Simulation summary

Calculations on an O atom (bonded to 2 In, 1 Ga and 1 Zn; 3.05 Å from the defect) at interstitial H (charge -1; as H on metal; nearest metals Zn at 1.6 Å, In at 1.9 Å, Zn at 2.9 Å, In at 3.1 Å and Ga at 3.2 Å) in InGaZnO4 quenched into the amorphous state at 270 K ps⁻¹ with LAK on r²SCAN geometries (remark: such values missed their lab check; a learned potential made the glass; usually not the lowest form at this charge; the sign means little, as η is near 1) yield a ¹⁷O QCC (C_Q) of 2.89 MHz.